1. C10H4N2S2 (space group P21/c), +3% biaxial strain parallel to (010), zero out-of-plane strain: r2SCAN+rVV10 average electron effective mass 2.67 m_e
2. Ga2CuPtSr (space group P4/nmm): optB88-vdW (remark: doubtful) density of electronic states g(E) within roughly 0.2 eV on either side of the Fermi level 0.494 states/eV per atom
3. Cs2GeCl5Br (space group I4mm): PBEsol ΔE_f -1.48 eV/atom
4. InMo3C2 (space group P63/mmc): HSE06 (remark: without LO-TO splitting) highest optical phonon frequency at Γ 623 1/cm
5. Cd6BeTe7 (space group R3): r2SCAN elastic stiffness coefficient c13 27.68 GPa, elastic stiffness coefficient c33 73.77 GPa, elastic stiffness coefficient c44 14.38 GPa, ν_VRH 0.329, v_L (polycrystal) 3.383 km/s, shear sound speed (polycrystalline) 1.710 km/s
6. PdPbI6 (space group R-3m): r2SCAN+rVV10 crystal density 5.488 g/cm^3, mean NN distance 2.788 Å, unit-cell parameter a 12.05 Å, unit-cell parameter c 7.755 Å, average distance from the I site to the atoms in its nearest-neighbour shell 2.722 Å
7. Sn2InCo9 (space group P4/mmm): PET-OMat-S (machine-learned potential) (remark: without LO-TO splitting) highest optical phonon frequency at Γ 241 1/cm
8. Mg7Sn (space group P-6m2): LAK volume per atom 22.5 Å³ per atom
9. CrMo3 (space group Fm-3m), at 5 GPa: r2SCAN unit-cell parameter a 6.126 Å, crystal density 9.819 g/cm^3, mean NN distance 2.653 Å, ⟨d_NN⟩ (Cr site, 8-fold coordination) 2.653 Å
10. Zn2CdSe2Te (space group P3m1): SevenNet-l3i5 (machine-learned potential) softest optical mode frequency at q = 0 (negative if unstable) 23.37 1/cm
11. C2H10N2OS3W (space group P21/c): LDA (remark: doubtful) hole conductivity effective mass (directional harmonic mean) 3.422 m_e
12. ZrAl2BaO6 (space group R32): MACE-MPA-0 (machine-learned potential) ΔE_f -2.98 eV/atom